MgAg2Sc (Fm-3m, #225) | PBE | lowest zone-center optical phonon frequency (negative if imaginary): 81.72 cm⁻¹
MgSiN2 (magnesium silicon nitride) (P3m1, #156), under an applied pressure of 12 GPa | PW91 | lowest zone-center optical phonon frequency (negative if imaginary): 183.8 cm⁻¹
LuAl3O6 (R3, #146) | MACE-MPA-0 (machine-learned potential) | lowest zone-center optical phonon frequency (negative if imaginary): 160.2 cm⁻¹
Ba2AlNbSe6 (P4/mmm) | PET-OMat-S (machine-learned potential) | lowest zone-center optical phonon frequency (negative if imaginary): -86.46 cm⁻¹
TlGaPAs (Pmm2, #25), biaxially strained by +1.5% in the (001) plane | PBEsol | lowest zone-center optical phonon frequency (negative if imaginary): 49.57 cm⁻¹
CuAlCr4S8 (F-43m, #216), biaxially strained by -1.5% in the (001) plane | PBE | lowest zone-center optical phonon frequency (negative if imaginary): 122.8 cm⁻¹
lithium formate monohydrate (LiCH3O3), biaxially strained by -1.5% in the (001) plane | PBE+D3(BJ) | lowest zone-center optical phonon frequency (negative if imaginary): 51.40 cm⁻¹
W2SSeTe2 (P3m1, #156), biaxially strained by +3% in the (0001) plane | SevenNet-0+D3(BJ) (machine-learned potential) | lowest zone-center optical phonon frequency (negative if imaginary): 14.75 cm⁻¹